Zn2GaPN4 (space group I-4), Ga-site Cr | the study of a defect (r²SCAN, against HSE06's band edges) | ΔH_f of the defect at E_F = E_VBM + E_g/2 in its most favorable growth limit 1.12 eV | ΔH_f of the defect at E_F = E_VBM + E_g/2 on its energetically preferred site, in its most favorable growth limit 1.12 eV
CuBe2GaS4 (space group I-42m), Ge on S's site | the study of a defect (r²SCAN, against HSE06's band edges) | ΔH_f of the defect at E_F = E_VBM + E_g/2 in its most favorable growth limit 2.77 eV
tetrafluorobenzoquinone (C6O2F4) (space group P21/c), C-site Ga | the study of a defect (r²SCAN+rVV10, against HSE06's band edges) | ΔH_f of the defect at E_F = E_VBM + E_g/2 in its most favorable growth limit 4.42 eV
SnGe3O8 (space group Immm), Sn-site Sb | the study of a defect (r²SCAN, against HSE06's band edges) | ΔH_f of the defect at E_F = E_VBM + E_g/2 in its most favorable growth limit -1.26 eV
ZrW2O8 (space group P213), interstitial P | the study of a defect (r²SCAN, against HSE06's band edges) | ΔH_f of the defect at E_F = E_VBM + E_g/2 in its most favorable growth limit 1.65 eV | formation energy of the interstitial with the Fermi level at midgap, referenced to the pure element -1.48 eV
Ag2MgSiTe4 (space group I-42m), Si-site Fe | the study of a defect (r²SCAN+rVV10, against HSE06's band edges) | ΔH_f of the defect at E_F = E_VBM + E_g/2 in its most favorable growth limit 1.06 eV
arsenic(II) sulfide (As4S4) (space group C2/c), Zn at an interstitial site | the study of a defect (r²SCAN+rVV10, against HSE06's band edges) | ΔH_f of the defect at E_F = E_VBM + E_g/2 in its most favorable growth limit 2.66 eV | formation energy of the interstitial with the Fermi level at midgap, referenced to the pure element 1.03 eV
LiNbO3-type zinc metatitanate, Ti-site Rh | the study of a defect (r²SCAN, against HSE06's band edges) | ΔH_f of the defect at E_F = E_VBM + E_g/2 in its most favorable growth limit 0.50 eV
Cd4ZnTe5 (space group I-4), Te vacancy | the study of a defect (r²SCAN+rVV10, against HSE06's band edges) | ΔH_f of the defect at E_F = E_VBM + E_g/2 in its most favorable growth limit 1.73 eV
As2Te2S (space group R-3m), interstitial Zn | the study of a defect (r²SCAN+rVV10, against HSE06's band edges) | ΔH_f of the defect at E_F = E_VBM + E_g/2 in its most favorable growth limit 1.69 eV | formation energy of the interstitial with the Fermi level at midgap, referenced to the pure element 0.05 eV
Cu2ZnSiTe2Se2 (space group C2), Sc on Si's site | the study of a defect (r²SCAN, against HSE06's band edges) | ΔH_f of the defect at E_F = E_VBM + E_g/2 in its most favorable growth limit 1.17 eV
RbErZnSe3 (space group Cmcm), Er-site Fe | the study of a defect (r²SCAN+rVV10, against HSE06's band edges) | ΔH_f of the defect at E_F = E_VBM + E_g/2 in its most favorable growth limit 0.87 eV
HgCd3S4 (space group P-43m), interstitial F | the study of a defect (r²SCAN+rVV10, against HSE06's band edges) | ΔH_f of the defect at E_F = E_VBM + E_g/2 in its most favorable growth limit 1.04 eV | formation energy of the interstitial with the Fermi level at midgap, referenced to the pure element -1.97 eV
10H-carborundum (space group P3m1), Cu at an interstitial site | the study of a defect (r²SCAN, against HSE06's band edges) | ΔH_f of the defect at E_F = E_VBM + E_g/2 in its most favorable growth limit 4.63 eV | copper interstitial defect formation energy relative to the pure element, with the Fermi level at midgap 4.63 eV
YAl2N3 (space group Cmc21), Na at an interstitial site | the study of a defect (r²SCAN, against HSE06's band edges) | ΔH_f of the defect at E_F = E_VBM + E_g/2 in its most favorable growth limit 2.57 eV | formation energy of the interstitial with the Fermi level at midgap, referenced to the pure element 2.57 eV
Ag2Ga2Se3S (space group C2), Co at an interstitial site | the study of a defect (r²SCAN, against HSE06's band edges) | ΔH_f of the defect at E_F = E_VBM + E_g/2 in its most favorable growth limit 1.59 eV | formation energy of the interstitial with the Fermi level at midgap, referenced to the pure element 1.46 eV